First-principles data

| crystal | symmetry | method | states at the Fermi level [per eV per atom] |
|---|---|---|---|
| intermetallic V2FeCo9 | P4/mmm | r2SCAN meta-GGA | 0.82 |